First-principles data

Compound  Symmetry  System  Theory  Remark  Result
amorphous Ga2O3 (a-Ga2O3)  -  O atom (bonded to 3 Ga; 2.88 Å from the defect) at an O vacancy holding one H (charge -1; as H on metal; the missing O was bonded to 3 Ga; nearest metals Ga at 1.3 Å, Ga at 1.8 Å, Ga at 2.5 Å, Ga at 3.0 Å and Ga at 3.1 Å)  HSE06 on r2SCAN geometries  such values missed their lab check; a learned potential made the glass; metals trap two of the electrons, and in HSE06 such forms are almost never as stable as charge +1  electric quadrupole coupling constant C_Q of the O-17 nucleus 5.62 MHz
near-surface B out-diffusion in Pt(111)  -  2.1 B/nm², subsurface (≤ 2.15 Å deep) → surface, most stable site of each  rev-vdW-DF2 + harmonic transition-state theory  not checked against measurements  log10 k (k in s⁻¹) at 200 °C 7.4; log10 k (k in s⁻¹) at 300 °C 8.3; log10 k (k in s⁻¹) at 400 °C 9.0
alpha-quartz SiO2  P3221  B on Si's site next to P on Si's site, charge 0, atom: P with 4 O at 1.46 to 1.58 Å, part of the defect  r2SCAN ΔSCF  such values missed their lab check, which had only other elements  P 2p core-level binding energy shift relative to substitutional P on the Si site in charge state +1 -2.40 eV; initial-state term of ΔEB(P 2p) (reference: P on the Si site, defect charge +1) -2.39 eV; final-state contribution to the P 2p core-level shift relative to P on the Si site in charge state +1 -0.01 eV
interstitial hydrogen in low-density amorphous InGaZnO4 (5.53 g/cm³)  -  defect charge -1, In–H bond of 1.72 Å, H to nearest O 2.46 Å  r2SCAN  a learned potential made the glass; this method's wavenumbers just missed their lab check  frequency of the highest harmonic H mode 1786 cm^-1; QTAIM charge of H -0.32 e
one added water molecule (whole or as two hydroxyls) in amorphous In-Zn oxide (In:Zn = 1:5)  -  charge 0, as two hydroxyls, with O bonded to Zn at 1.94 Å, Zn at 2.08 Å, Zn at 2.12 Å, and O bonded to Zn at 1.95 Å, Zn at 1.99 Å, Zn at 2.44 Å  r2SCAN  a learned potential made the glass  highest harmonic vibrational frequency of the defect atoms (host fixed) 3426 cm^-1; avg. Bader charge per atom of that O -1.29 e
Cl_Ta defect 4.6 Å below the Ta(110) surface  -  Cl displaced from the lattice site after relaxation  RPBE on rescaled rev-vdW-DF2 geometries  the same calculation in rev-vdW-DF2 missed its lab check on pure metals  E_sub (Cl from HCl(g) − ½H2(g), Ta to Ta(s)) 2.87 eV
Pca2_1 Hf0.5Zr0.5O2(001) ferroelectric capacitor with W(001) electrodes under short-circuit boundary conditions  -  single-domain cation-ordered film of 8 cation layers, sharp interfaces, bcc W electrodes strained to the film lattice, P relative to cubic fluorite  r2SCAN+rVV10  not checked against measurements; the electrode is strained by up to 5.2%  out-of-plane E-field in the film (negative if depolarizing) 1.1 MV/cm
Y_Zr–V_O pair at the 180° domain wall lying in the (010) plane of the polar o-phase (Pca2₁) of ZrO2  -  sign change of the tetragonal order parameter at a locally Pbca wall, polar sheets in register, charge +1 defect at (x, y, z) = (0, 0, 0) and (0.25, -0.25, 0.25) of the nonpolar parent cell, 3-fold O site, one such defect every 54 Å² of wall  PBEsol on r2SCAN+rVV10 geometries  not checked against measurements; the defect's form is only metastable; uncorrected for its images' field, which can attract the wall  binding energy between defect and domain wall, Eb > 0 for attraction 0.026 eV; defect energy offset between the two domains, magnitude 0.000 eV
O vacancy with added NH near the interface of amorphous Al2O3 on amorphous InGaZnO4  -  0.4 Å deep in a-Al2O3, measured from interface 2  HISS  one site in one model; a metastable level in HSE06; the passivant doesn't stay bonded at the defect; includes a wider rearrangement of the stack; an unsure charge correction; the same calculation in HSE06 missed its lab check  thermodynamic transition level ε(+3/+2) relative to the valence band maximum of amorphous InGaZnO4 3.19 eV
gas-phase dissociative electron attachment e⁻ + HfI(NMe2) → HfI⁻ + NMe2  -  -  r2SCAN-D4//ωB97X-D3(BJ)  not checked against measurements  thermochemical threshold at 0 K 3.14 eV
gaseous AlMe2(acac)  -  acac: acetylacetonato  PBE0-D3(BJ)  -  d(Al-C), centre to ligand 1.955 Å; d(Al-O), centre to ligand 1.846 Å; IAO atomic charge at the Al centre 1.25 e; Q_Bader of the central Al 2.42 e
the Al vacancy on fcc Al(111)  -  ideal cut  RPBE + transition-state theory with r2SCAN vibrations  the same calculation in r2SCAN missed its lab check on pure metals' adatoms  log10 of the defect diffusion coefficient in cm²/s at 300 °C -6.3; log10[δs Ds (cm³/s)] at T = 100 °C -23.3; log10[δs Ds (cm³/s)] at T = 300 °C -18.5; log10[δs Ds (cm³/s)] at T = 400 °C -17.1
Al-terminated CsCl-type NiAl(100) with 7.6 C atoms per nm², deposited at random and annealed  -  mean of 2 samples, 131 Å² surface cell  r2SCAN  not checked against measurements  k∥-conserving fraction of electron reflection 0.24; proportion of electrons scattered into another band on reflection 0.17
B-doped SiGe (F-43m, 3.7×10²⁰ cm⁻³, 1.56% of Ge sites substituted)  -  ordered alloy, periodic dopants in charge state q = 0, undoped lattice parameters from r2SCAN, w/o SOC  LAK on r2SCAN geometries  not checked against measurements  Fermi energy measured down from the top of the valence band in the dopant-free host with as many holes and a uniform neutralizing background 0.187 eV
bare (0001) face of ruthenium  -  HfI4 adsorbed on a full inhibitor layer of butanal (bound by butanal → C4H7O* + ½ H2; 3.8 per nm²), cell footprint 1.57 nm²  transition-state theory on r2SCAN+rVV10  not checked against measurements; it binds more strongly between the inhibitors; with estimated vibrations  kB T² d ln k_des/dT for molecular desorption at 250 °C 0.51 eV; log10 of the desorption prefactor of the molecularly adsorbed species in s⁻¹ at 250 °C 17.8; decadic logarithm of the molecular desorption rate constant in s⁻¹ at 150 °C 11.6; decadic logarithm of the molecular desorption rate constant in s⁻¹ at 250 °C 12.8
antipolar orthorhombic (Pbca) Hf0.5Zr0.5O2 doped with 6.25 cat.% Gd, charge-compensated by oxygen vacancies on 1.56% of the O sites  -  epitaxially strained to the (001) plane of the polar phase at +1% biaxial strain, in its own lowest-energy orientation, single Hf15Zr15Gd2O63 SQS  LDA  not checked against measurements  smallest pseudocubic lattice constant 4.954 Å; second-longest pseudocubic lattice parameter 5.065 Å; length of the longest pseudocubic cell edge 5.265 Å
amorphous HfO2 with 6.7 OH per nm²  -  reaction C5H7O2* + H2 → Hacac + H* at a full inhibitor layer of acetylacetone (enol) (bound by Hacac + OH* → C5H7O2* + H2O; 3.3 per nm²), 1.19 nm² cell, gas at 10 Pa  transition-state theory on ωB97M-V//r2SCAN+rVV10  r2SCAN+rVV10 missed its lab check on layers' densities and losses; a lower path may exist; no saddle was found; one patch of a glass that a learned potential made  log10 of the reactive sticking coefficient at 250 °C -22.1
3C-SiC (F-43m) at a substitutional N doping level of 4.5×10²⁰/cm³ (0.926% of Si sites)  -  periodic dopant array, charge state q = 0, cell fixed to the undoped r2SCAN lattice, local symmetry 3m, no SOC  r2SCAN  not checked against measurements  total magnetization per dopant atom 1 Bohr magnetons; on-site magnetic moment of nitrogen 0.19 Bohr magnetons; magnetic moment on the neighbours of N 0.29 Bohr magnetons
amorphous Si3N4 film surface with NH2 and NH site densities of 4.3 and 4.3 nm⁻², respectively  -  tricarbonyl(cycloheptatriene)molybdenum adsorbed on a full inhibitor layer of acetic acid (bound by AcOH + NH2* → C2H3O2* + NH3; 4.3 per nm²), less one molecule per cell,, cell footprint 1.16 nm²  ωB97M-V//r2SCAN+rVV10  not checked against measurements; one patch of a glass that a learned potential made; the slab has a lower form  energy change on adsorption of the intact molecule (negative if bound) -0.96 eV
the reaction CHCHCHCHCHCC* + O* → CCHCHCHCHCC* + OH* on Mo(110)  -  -  r2SCAN+rVV10//rev-vdW-DF2  the same calculation in rev-vdW-DF2 missed its lab check  ETS − EIS, with the reactants adsorbed separately as the initial state 1.57 eV
TiN(111) + 1 ML O (next-layer N sites) + 1/3 ML H (on O)  -  reaction O-H* + butanal → O-(butanal·H)*, cell footprint 0.93 nm²  r2SCAN+rVV10  this method missed its lab check on barriers  ΔE‡ (from the adsorbed state) 0.40 eV; transition-state energy referenced to the reactants at infinite separation -0.39 eV
the gas-phase reaction [Sn(OMe)4]2 → 2 Sn(OMe)4  -  -  a collision-limit estimate on r2SCAN-D4//PBE0-D3(BJ)  not checked against measurements  log10 of an upper bound on the high-pressure rate constant in s⁻¹ at 200 °C 4.0; log10 of an upper bound on the high-pressure rate constant in s⁻¹ at 300 °C 6.8; log10 of an upper bound on the high-pressure rate constant in s⁻¹ at 400 °C 8.7
titanium  P63/mmc  intrinsic I2 fault on the (0001) plane, biaxially stretched by 2% in the plane  PBEsol on r2SCAN geometries  not checked against measurements  fault energy per unit area 343 mJ/m²
second activated complex formed as H2SO4 splits the gallium–arsenic bond of Ga(OH)2(H2O)-AsH2 (a cluster mimicking GaAs) in aqueous solution  -  3 further explicit waters, etchant at 1 mol/L, its parts already together, a path on which the metal first binds the new group; at this point: Ga-O forms  B3LYP-D4/C-PCM  -  length of the Ga–As bond to the leaving group 2.500 Å; absolute value of the imaginary frequency 60 cm^-1; bond-forming Ga–O distance 2.771 Å; angle of the bond being formed to the leaving-group bond 68 degrees